PBEsol gives the B adatom on the (0001) surface of Ru [P6₃/mmc] (unreconstructed, with the B step (close-packed, with a triangular microfacet), on the vicinal (01-19) surface with terraces 10.5 Å wide on average, between A and B steps in turn, one B per 8.1 Å of step) (remark: the same calculation in r2SCAN+rVV10 missed its lab check) a binding energy to the step (from its best terrace site to its best step site, positive if it gathers at steps) of 0.30 eV, a change in the step energy per length (on moving the B from the terrace to the step) of -37 meV/Å, a log10 of the ratio of its best step site's occupancy to its best terrace site's (dilute Boltzmann estimate at 25 °C) of 5.0, a log10 of the ratio of its best step site's occupancy to its best terrace site's (dilute Boltzmann estimate at 200 °C) of 3.2 and a log10 of the ratio of its best step site's occupancy to its best terrace site's (dilute Boltzmann estimate at 400 °C) of 2.2.